First-principles data

Formula & Space group & Method & Reflectivity (450 nm) [%] & Reflectivity (550 nm) [%] & Reflectivity (633 nm) [%] & Reflectivity (650 nm) [%] \\
\hline
CaIr$_{2}$Zn$_{5}$ & #71 & r²SCAN & 55 & 59 & 57 & 57 \\
Rh$_{5}$YZr$_{4}$ & #123 & r²SCAN & 36 & 42 & 49 & 50 \\
AgBa$_{3}$Bi$_{2}$O$_{9}$ & #164 & r²SCAN & 24 & 23 & 24 & 24 \\
A15 Mo$_{3}$Os & #223 & r²SCAN & 65 & 66 & 68 & 68 \\
Nb$_{6}$Ni$_{16}$Si$_{7}$ & #225 & r²SCAN & 55 & 56 & 58 & 59 \\
Ba2IrPt3Sn4 & P-4m2 & r²SCAN & 45 & 55 & 62 & 63 \\
Mg2Ni3Si & P63/mmc & r²SCAN & 47 & 55 & 61 & 61 \\
AuRhSc$_{2}$ & #123 & r²SCAN & 29 & 38 & 47 & 50 \\
Hf$_{4}$Ru$_{5}$Ta & #123 & r²SCAN & 49 & 49 & 51 & 50 \\
In$_{3}$Zr$_{7}$ & #12 & r²SCAN & 51 & 56 & 56 & 56 \\
Zr2SeS2 & C2/c & r²SCAN & 23 & 25 & 31 & 33 \\
Te$_{6}$TiZr$_{2}$ & #12 & r2SCAN+rVV10 & 31 & 30 & 40 & 42 \\
PdSn$_{4}$Sr$_{2}$Zn$_{3}$ & #115 & r²SCAN & 55 & 53 & 49 & 49 \\
Ag2Au2Zn7 & Imm2 & r²SCAN & 69 & 69 & 68 & 68 \\
AsAu$_{2}$Ba$_{2}$P & #187 & r2SCAN+rVV10 & 38 & 46 & 41 & 40 \\
Ge$_{3}$InIr$_{4}$Sr$_{2}$ & #115 & r²SCAN & 52 & 53 & 57 & 57 \\